O segregated at the Σ3 (111)[1-10] symmetric tilt grain boundary in fcc Rh, one impurity atom per 0.75 nm² | r2SCAN (remark: not checked against measurements; the host has moments that may be an artifact) | free-surface segregation energy from an interstitial site in bulk Rh (negative if bound) (solute at its most stable site on either fracture surface) -3.22 eV